First-principles data

When an ordered monolayer of the amine C12H27N (R-NH2 → RNH2*, R = dodecyl) on clean rhenium (0001) surface (3.81 molecules/nm², 1 per cell) is calculated with r2SCAN+rVV10 on rev-vdW-DF2 geometries (remark: this kind of calculation missed its lab check; such changes were mostly too negative), the overlayer-induced change in work function ΔW is -2.80 eV.
When the reaction Zr(hfac)3* + F* + Hhfac(g) → Zr(hfac)4* + HF(g) at a top Zr atom (originally bonded to 6 F) on ZrF4 (amorphous) (in-plane supercell area: 1.39 nm2) is calculated with ωB97M-V//r2SCAN+rVV10 (remark: not checked against measurements; a state may be metastable; crowded by its periodic images; one site of one small amorphous model), the reaction energy of the ligand uptake step is 1.03 eV.
When a pair made of a substitutional Sc impurity at the Hf site and a substitutional Y impurity at the Hf site in HfZrO4 (hafnium zirconium oxide) (space group Pc, no. 7) (ferroelectric orthorhombic phase with alternating (001) planes of Hf and Zr, q = -1, S = 1/2, near-C1 symmetry) is calculated with DD-PBE0 on HSE06 geometries (remark: this charge is never the stable one), the net unpaired spin on all hafnium atoms combined is 0.00 electrons, the net unpaired spin on all oxygen atoms combined is 1.03 electrons, the net unpaired spin on all scandium atoms combined is -0.02 electrons, the net unpaired spin on all yttrium atoms combined is 0.01 electrons and the net unpaired spin on all zirconium atoms combined is -0.01 electrons.
When Be-substituted GaSb (F-43m, 1.56% Be occupancy on the Ga site, 2.7×10²⁰ cm⁻³) (r2SCAN+rVV10-optimized lattice of the undoped material, ordered uncharged dopants) is calculated with DFT (r2SCAN) (remark: the same calculation in HSE06 missed its lab check), the relative spin-orbit correction to the hole conductivity mass (host bands held rigid, equal hole density) is 24 %.
When a substitutional Cr impurity at the Hf site in monoclinic HfO2 (q = -1, 3 unpaired spins, phonon–free-carrier scattering neglected, defect density 1×10²⁰ cm⁻³, a < b < c) is calculated with HSE06 (partly with r2SCAN force constants) + T-matrix and Boltzmann transport (remark: the same calculation in r2SCAN missed its lab check on dopants that give free carriers; the defect's scattering is probably a little low; leaves out scattering by the defect's spin or reorientation; the host's anharmonic force constants fit less well than usual), the κph (∥ a, 300 K) is 12.2 W m⁻¹ K⁻¹, the lattice contribution to the thermal conductivity along [010] at room temperature is 13.0 W m⁻¹ K⁻¹ and the κ_lat normal to the ab plane at room temperature is 10.4 W m⁻¹ K⁻¹.
When the gas-phase ion-pair formation e⁻ + Zr(vinyl)(NMe2)3 → Zr(vinyl)(NMe2)2⁺ + NMe2⁻ + e⁻ is calculated with ωB97M-V//ωB97X-D3(BJ) (remark: not checked against measurements), the thermodynamic threshold (T = 0 K) is 8.65 eV.
When an O atom (bonded to 3 In and 1 Zn; 3.99 Å from the defect) at interstitial H (charge -1; as H on metal; nearest metals In at 1.9 Å, In at 2.0 Å, In at 2.6 Å, In at 3.2 Å and In at 3.5 Å) in amorphous ternary oxide containing indium and zinc in a mole ratio of 1 to 1 is calculated with DFT (r2SCAN) (remark: such values missed their lab check; a learned potential made the glass; usually not the lowest form at this charge), the ¹⁷O C_Q is -2.45 MHz and the asymmetry ηQ of the quadrupole coupling tensor is 0.21.
We ran CCSD(T)//ωB97X-D3(BJ) on the gas-phase dissociative electron attachment e⁻ + SiCl2(NHtBu) → SiCl(NHtBu)⁻ + Cl (remark: not checked against measurements) and found that its thermodynamic threshold (T = 0 K) is 2.44 eV.
When Se on the Zn site in zinc-blende ZnSe (spin magnetic moments of 0 and 1 μB in charge states 0 and -1, respectively) is calculated with DD-r2SCAN, the total mass-weighted distortion ΔQ (0/-1) is 8.12 amu^½ Å and the largest shift in atomic position between the relaxed 0 and -1 charge states is 0.69 Å.
When the aqueous cleavage of the Si-O bond of Si(OH)2F-OSi(OH)3 (a cluster model of SiO2) by F⁻ (4 further explicit waters, etchant at 1 mol/L, associative path) is calculated with ωB97M-V/SMD//B3LYP-D4 (remark: this method missed its lab check; the change with temperature is unreliable), the ΔG‡ at 80 °C (maximum rise in G from the reactants or any prior minimum) is 62.7 kJ mol⁻¹ and the common logarithm of the transition-state theory (TST) rate per bond per second in 1 molar etchant at 80 °C is 3.6.
When a Si atom (bonded to 4 O at 1.58 to 1.79 Å; 2.3 Å from the defect's centre; 6.2 Å into the amorphous SiO2 from the other interface) at an O vacancy (charge +2; 6.2 Å into the amorphous SiO2 from the interface) in a stack of m-HfO2(001)/a-SiO2 heterostructure is calculated with r2SCAN ΔSCF on HSE06 geometries (remark: atoms' shifts narrowly missed their lab check; one small model of the interface; includes a wider rearrangement of the stack; not converged with the cell's size; the frozen core made Si's shifts 12% too large in test molecules), the Si 2p BE shift (reference: mean peak position inside the amorphous SiO2, defect absent) is 1.43 eV.
We ran r2SCAN-D4//ωB97X-D3(BJ) on the gas-phase ligand substitution of Ir(CH2CHCH2)(CO)3 with SiH3N(CH3)2, giving Ir(N(CH3)2)(CO)3 and releasing SiH3CH2CHCH2 (remark: not checked against measurements; a far lower saddle may exist) and found that its ΔH‡(298 K) relative to separated reactants on the singlet surface is 102.6 kJ mol⁻¹.
When Ti interstitial in a-AlN (q = +4, average of the lowest-energy sites of the cells) is calculated with DFT (r2SCAN) (remark: a learned potential made the glass), the electrons lost by Ti according to Bader charge analysis is 2.03 e and the total spin magnetic moment is 0.0 μ_B.
We ran DD-PBE0 on HSE06 geometries on a substitutional Cr impurity at the Si site in zinc-blende SiGe (an ordered alloy, charge -1, spin 3/2, about C3v symmetry, nucleus: Si with 4 Ge at 2.40 to 2.41 Å, 3.91 Å from the atom with the most spin, mean of 6 alike) (remark: may be spin-contaminated) and found that its integrated spin magnetization in the atom's Voronoi volume is -0.010 electrons.
We ran DFT (r2SCAN) on (30-31)[1-210] symmetric tilt grain boundary in hcp Ti (remark: not checked against measurements) and found that its Griffith work of fracture of the perfect crystal on the boundary planes is 4.23 J/m^2.
When a shorted capacitor of tetragonal (P4mm) PbTiO3 (001) between Co-ended CoAl(001) electrodes (16 cation planes thick, ending in TiO2 below and PbO above, CsCl-type CoAl strained to fit the film, abrupt single-domain model, polarized away from the top interface, at the interface that the polarization points toward) is calculated with r2SCAN+rVV10 (remark: not checked against measurements), the vertical distance between the outermost film cations and the electrode's surface plane is 1.69 Å, the first-layer buckling of the electrode is 0.00 Å, the Bader charge per unit area of the electrode half nearer the interface is 0.46 e/nm², the average net charge on the film's outermost oxygen atoms from Bader analysis is -1.22 e and the furthest extent of the film's oxygen beyond its last cation layer towards the electrode is -0.22 Å.